Within rev-vdW-DF2, the band of the antisymmetric C-H stretch of CH3 bonded to Si (6 modes per cell) at the reacting site before the step O-SiMe3* + AlMe2(OiPr) → O-AlMe(OiPr)* + SiMe4 (earlier: SiMe3(NMe2) binds at O-H and loses NMe2 as HNMe2) on α-cristobalite SiO2(101) with a single-silanol density of 4.9 nm⁻² (lateral cell size 1.6 nm²) (remark: not checked against measurements) is found to have an IR band intensity per simulation cell (electric field along the surface normal) of 14 km/mol.